Simulation summary

When an O atom (bonded to 1 In and 3 Zn; 3.40 Å from the defect) at an O vacancy (charge +2; the missing O was bonded to 2 In and 2 Zn; nearest metals Zn at 2.2 Å, Zn at 2.7 Å, In at 2.8 Å, In at 3.0 Å and Zn at 3.1 Å) in amorphous In-Zn oxide (In:Zn = 1:2) is calculated with HSE06 on r²SCAN geometries (remark: such values missed their lab check; a learned potential made the glass), the C_Q(¹⁷O) is -3.17 MHz.

We ran a mean-field microkinetic model on r²SCAN+rVV10//rev-vdW-DF2 (worse than guessing on published processes) on thermal atomic layer deposition of Co on Co(0001) using Co(tmeda)Cl₂ followed by N₂O (doses: 10 Pa for 2 s then 100 Pa for 10 s, with 5 s purges, tmeda: tetramethylethylenediamine) (remark: this model missed its lab check; the model has no sink for the precursor's carbon, so any that stays limits growth; no growth of Co, with solid C favoured; that may be false, as this functional puts deposition too far uphill) and found that its net GPC (Co, 100 °C) is 0.00 atoms/nm² and its net GPC (Co, 200 °C) is 0.00 atoms/nm².

When N on O's site in hexagonal La2O3 [P-3m1] (net spin 0 μB at charge +5 and 1 μB at charge +4) is calculated with HISS (remark: an unsure charge correction; this method missed its lab check), the (4+/5+) CTL above the VBM is 1.41 eV and the (4+/5+) CTL below the CBM is 4.48 eV.

We ran ωB97M-V//ωB97X-D3(BJ) on gaseous GaMe3(thf) (name: trimethyl(tetrahydrofuran)gallium) (remark: not checked against measurements) and found that its IE_v is 8.75 eV and its AIE is 7.61 eV.

We ran r²SCAN on HSE06 geometries on As on N's site next to Fe on Ga's site in wurtzite GaN [P63mc] (charge -1, spin 2, about C1 symmetry, nucleus: Ga with 4 N at 1.90 to 1.96 Å, 3.27 Å from the atom with the most spin) and found that its C_Q(⁶⁹Ga) is -16.1 MHz and its Voronoi spin population of the atom is 0.006 electrons.

When an ordered monolayer of the phosphonic acid C8H19O3P (R-PO(OH)2 → RPO3H* + ½ H2, R = octyl) on unmodified rhodium (111) (3.22 molecules per square nanometre, with 1 in the computational cell) is calculated with rev-vdW-DF2 (remark: not checked against measurements), the energy change per molecule on reaction of the gas with the uncoated surface (negative if energy is released) is -2.06 eV, the SAM formation energy per area vs the unfunctionalized surface and gas-phase precursor (favorable when negative) is -6.6 eV/nm² and the bare-substrate work function is 5.46 eV.

We ran RPBE//r²SCAN+rVV10 on the reaction O-SiH2(SiH3)* + H2O → O-SiH2(OH)* + SiH4 (co-reactant's ligand exchange; following O-H* + Si3H8 → O-SiH2(SiH3)* + SiH4; the grafted Si is bonded to one O of the surface) on OH-terminated α-cristobalite SiO₂(101) with 4.9 OH nm⁻² as single silanols (lateral cell size 1.63 nm²) (remark: not checked against measurements) and found that its reactant E_ad (negative for exothermic adsorption) is -0.32 eV, its ΔE from infinitely separated reactants to infinitely separated products is -1.28 eV, its final-state energy with the by-product desorbed, referenced to the isolated reactants (best site found) is -1.34 eV, its net energy change for adsorption plus surface reaction, starting from separated reactants and excluding product desorption is -1.20 eV and its volatile by-product desorption energy is -0.09 eV.

We ran PBEsol ΔSCF on r²SCAN+rVV10 geometries on a C atom (in C4H10Ga; bonded to 2 H, C and Ga; C-C 1.53 Å, C-Ga 1.98 Å) of reacted GaEt3 (split into C4H10Ga (on O) and C2H5 (on Ga)) on beta-Ga₂O₃ (010) (clean surface) (adsorbed at an areal density of 0.73/nm²) (remark: not checked against measurements; the surface is metastable, as it has a lower form; other products may be lower) and found that its carbon 1s core-level binding energy shift relative to C with 2 H, C and Ga neighbours in gaseous triethylgallium is 0.64 eV.